Calculated properties

Rb2VCS (P-6m2) / PBEsol / crystallographic density Dx: 3.797 g/cm3 / average nearest-neighbor distance: 2.616 Å / unit-cell parameter a: 3.475 Å / c lattice constant: 11.12 Å / average distance from the Rb site to its 4 nearest neighbors: 3.092 Å
rhombohedral InBAs2 (R3, No. 146) / PBE+D3(BJ) / crystallographic density Dx: 5.205 g/cm3 / average nearest-neighbor distance: 2.167 Å / unit-cell parameter a: 6.482 Å / c lattice constant: 21.74 Å / average distance from the As site to the atoms in its nearest-neighbour shell: 2.038 Å
cubic NiIrRuCu (F-43m, No. 216) / PBEsol / cell volume per atom: 12.6 Å³/atom
monoclinic Cd4SSe2Te (Pm, No. 6), -2% biaxial strain in the (001) plane / HSE06@PBE / computed Eg: 0.96 eV
orthorhombic Hf2SrBaO6 (Cmmm, No. 65) / PBE (remark: doubtful: it includes the strain energy of another functional's geometry) / formation energy from the elements: -3.42 eV/atom
rhombohedral Pb4GeSeTe4 (R3m, No. 160) / MACE-MPA-0 (machine-learned potential) / cell volume per atom: 32.9 Å³/atom
Al4P3As (Amm2) / PBEsol / min. optical phonon freq. at Γ (imag. as negative): 81.45 cm⁻¹ / mean clamped-ion dielectric constant: 8.585 / long-wavelength index of refraction (isotropic average): 2.930
rhombohedral Hf5CAs4 (R-3m, No. 166) / MACE-MPA-0 (machine-learned potential) (remark: without LO-TO splitting) / maximum zone-center phonon frequency (no LO-TO splitting): 375 cm⁻¹
tetragonal Bi2HfSrSb4 (P4/mmm, No. 123), +3% biaxial strain in the (001) plane, other dimensions held / r2SCAN (remark: doubtful) / DOS at the Fermi level: 0.533 states/eV per atom
trigonal HgSiNP (P3m1, No. 156), +1.5% uniaxial strain along [11-20] / PET-OMat-S (machine-learned potential) (remark: without LO-TO splitting) / maximum zone-center phonon frequency (no LO-TO splitting): 923 cm⁻¹
NiAl2 (P-3m1) / AM05 / density of electronic states g(E) within roughly 0.2 eV on either side of the Fermi level: 0.422 states/eV per atom
triclinic Zn2HgCdS4 (P1, No. 1), Cm order with 54% unlike pairs / Stillinger-Weber (force field) / E − E(Cm order, 46% unlike pairs): -9.336 meV/atom
rhombohedral Zr3HfC3N (R3m, No. 160), +2.4% biaxial strain in the (0001) plane, other dimensions held / PBEsol / density of electronic states g(E) within roughly 0.2 eV on either side of the Fermi level: 0.165 states/eV per atom / E_strain: 25.45 meV/atom / average in-plane stress (tensile positive): 13.29 GPa
PbZnO2, nanosheet / LDA (remark: doubtful) / CBM depth below vacuum: 2.41 eV
trigonal HfSSe (P3m1, No. 156), -4.5% uniaxial strain along [0001], other dimensions held / PBE+D3(BJ) / min. optical phonon freq. at Γ (imag. as negative): 115.5 cm⁻¹
monoclinic AuSi2Sb2 (C2/c, No. 15) / PET-OMat-S (machine-learned potential) (remark: doubtful: it relaxed to a cell whose proportions differ from the given one's by over 8%) / bulk modulus B0: 43 GPa